crystal	space group	theory	result
Rb₃Li₂PuBr₉	P3̄m1	r2SCAN+rVV10	energy above the convex hull 25 meV atom⁻¹; E_coh 3.32 eV atom⁻¹; crystal density 4.26 g/cm³; heat of formation with spin-orbit effects included -1.810 eV atom⁻¹
La8Rh2C	C2/m	r2SCAN	avg. Bader charge (La) 0.72 e; avg. Bader charge (Rh) -1.88 e; avg. Bader charge (C) -2.00 e